Computed values

Within r2SCAN meta-GGA, monoclinic Ti₂NiGe₂ in No. 12 is found to have a volume of 14.8 Å³/atom.